Q: What does DFT-r2SCAN give for an O atom (bonded to 2 In and 2 Zn at 1.98 to 2.16 Å) in melt-quenched amorphous InGaZnO4 (quench rate 3 K/ps) (undefected host, quenched structure no. 8) (remark: such values missed their lab check; a learned potential made the glass)?
A: The ¹⁷O quadrupole coupling C_Q (eQV_zz/h) is -2.55 MHz and the electric-field-gradient (EFG) asymmetry η is 0.37.